Computed values

| formula | space group | theory | result |
|---|---|---|---|
| Ag2 Pt5 Zr1 | I4/mmm, No. 139 | r²SCAN | formation energy -0.56 eV per atom |
| Ag5 In2 | Cccm, No. 66 | GGA-PBEsol | density of states within about 0.4 eV of the Fermi level 0.311 states/eV per atom |